Simulation summary

At the r2SCAN+rVV10 level, (cyclopentadienyl)trimethoxohafnium adsorbed on a full inhibitor layer of acetic acid (bound by AcOH → C2H3O2* + ½ H2; 7.4 per nm²) on pristine W(110) (supercell area of 1.48 nm²) (remark: not checked against measurements) shows a ΔE_ads for the molecularly adsorbed state (negative = stable) of -0.58 eV.